Computed values

We ran r²SCAN+rVV10 on Si on the Al site at the 180° domain boundary on the (10-10) plane in wurtzite AlN (+4% in-plane (0001) biaxial strain, zigzag inversion domain wall IDB*, charge +1, wall coverage of one defect per 94 Å²) and found that its min. Si bond length (most stable DW site) is 1.78 Å, its net Bader charge of Si at its preferred position at the wall is 3.13 e, its minimum Si bond length in the lower-energy domain is 1.78 Å and its AIM charge of Si (Bader partitioning) in the domain of lowest energy is 3.12 e.

When Si on the Ga site at the 180° domain boundary on the (21-30) plane in wurtzite GaN (IDB* domain wall, kink-to-kink distance 2½ cells, step carried by the kinks already present, charge state q = +1, planar defect density of 1 per 87 Å² of wall) is calculated with r²SCAN+rVV10, the min. Si bond length (most stable DW site) is 1.76 Å, the net Bader charge of Si at its preferred position at the wall is 3.15 e, the minimum Si bond length in the lower-energy domain is 1.78 Å and the AIM charge of Si (Bader partitioning) in the domain of lowest energy is 3.14 e.

When a substitutional Si atom occupying the Hf site at the (011) wall between head-to-tail 90° domains in polar orthorhombic Hf$_{0.5}$Zr$_{0.5}$O$_2$ (Pca21) (a twin that exchanges b and c, by the operation (a,c,b), cations ordered in planes that alternate along a, charge 0, defect at (0, 0, 0) of the non-polar parent's cell, one defect per 75 Å² of wall) is calculated with r²SCAN+rVV10, the min. Si bond length (most stable DW site) is 1.67 Å, the net Bader charge of Si at its preferred position at the wall is 3.30 e, the minimum Si bond length in the lower-energy domain is 1.76 Å and the AIM charge of Si (Bader partitioning) in the domain of lowest energy is 3.29 e.